Calculated properties

amorphous Si₃N₄ surface terminated with 4.3 NH₂ and 4.3 NH groups per nm², band of the symmetric N-H stretch of NH2 bonded to Si (the lower in wavenumber of 2 such; one mode per cell) at the reacting site after the step N-H* + SiMe3(NMe2) → N-SiMe3* + HNMe2, 1.2 nm² cell; r²SCAN+rVV10 (remark: not checked against measurements; one small patch, and a learned potential made the glass; the product may have lower forms); out-of-plane IR intensity per cell 1.3 km/mol
amorphous Ga-Zn-O with Ga:Zn = 2:1, Ga atom (bonded to 4 O; 3.68 Å from the defect) at interstitial H (charge +1; as a hydroxyl; nearest metals Ga at 2.4 Å, Ga at 2.6 Å, Zn at 2.6 Å, Ga at 2.6 Å and Zn at 3.2 Å); DFT (r2SCAN) (remark: not checked against measurements; a learned potential made the glass; without the cell's charged background, about 0.2 eV higher per unit of positive charge; with the core hole its sign may differ); Ga 1s XPS binding energy shift (initial-state approximation) referenced to the mean of all Ga sites in the defect-free film 0.13 eV; initial-state chemical shift of the Ga 1s XPS binding energy from the same atom's defect-free value 0.20 eV
isolated iron adatom supported on monolayer hexagonal BN, unreacted with the surface; rev-vdW-DF2 (remark: the same calculation in r2SCAN+rVV10 missed its lab check); energy gain on adsorption of an isolated atom, E(slab) + E(free atom) − E(adatom/slab) 0.29 eV
magnesium oxide (space group Fm-3m, #225), Hg(Mg), charge +2, spin 1, about Oh symmetry, nucleus: Mg with 6 O at 2.05 to 2.16 Å, 3.05 Å from the atom with the most spin, mean of 12 alike; hybrid DFT (HSE06) (remark: the sign means little, as η is near 1); ²⁵Mg quadrupolar coupling constant CQ 2.39 MHz; electric field gradient asymmetry parameter 0.93
CN adsorbed on Ir(100), 1.19 nm² cell; rev-vdW-DF2; work function of the adsorbate-covered surface at 6.7 per nm² 6.11 eV; mean atoms-in-molecules (Bader) net charge per adsorbate at 6.7 per square nanometre -0.61 e; work function of the adsorbate-covered surface at 7.6 per nm² 6.89 eV; mean atoms-in-molecules (Bader) net charge per adsorbate at 7.6 per square nanometre -0.54 e; work function of the adsorbate-covered surface at 8.4 per nm² 7.54 eV; mean atoms-in-molecules (Bader) net charge per adsorbate at 8.4 per square nanometre -0.48 e
ZrCpCl3* + AlI₂* → ZrCpCl2* + AlClI₂* on Al-terminated D0_23-ZrAl₃(110); rev-vdW-DF2; TS Zr···Cl distance (bond cleavage) 2.87 Å; dTS(Cl-Al), forming bond 2.65 Å; rigid-slab imaginary frequency at the first-order saddle point, given as a positive number 12 cm^-1; net QTAIM charge on the adsorbate in the transition state -1.67 e; zero-point energy correction to the forward activation energy -0.01 eV
a free-standing (-111) film of 6 cation layers cut from monoclinic (P21/c) Hf0.5Zr0.5O2, Hf and Zr in alternate planes, bare, doped with 1 Mg for Hf and 1 O vacancy per 44 Å² cell, dopants in the second cation layer; r²SCAN+rVV10 (remark: not checked against measurements; includes a move of the O vacancy to the surface); magnesium dissolution energy (rock-salt MgO in, monoclinic HfO₂ out) 1.380 eV per Mg; vacuum-level offset of the doped film minus that of the undoped film (dopant-side face relative to the opposite face) -0.70 eV
pristine Cu(111), C atom (in C8H13Pt; bonded to H, 2 C and Pt; one of 4 alike) of the adsorbed product of the step Pt(MeCp)Me3 → Pt(MeCp)Me2* + Me*, coverage 1.14 per nm²; r²SCAN ΔSCF on r²SCAN+rVV10 geometries (remark: not checked against measurements; the product may have lower forms; the hole is probably overscreened in this small cell; a charge-transfer final state, so the main line may lie higher); core-level C 1s binding-energy shift (relative to C bonded to H, 2 C and Pt in gaseous Pt(MeCp)Me3, C-C 1.43 Å, C-Pt 2.33 Å, after adding the adsorbate-free surface's work function) -0.62 eV; final-state (screening) part of the C 1s shift (relative to C bonded to H, 2 C and Pt in gaseous Pt(MeCp)Me3, C-C 1.43 Å, C-Pt 2.33 Å, after adding the adsorbate-free surface's work function) -2.08 eV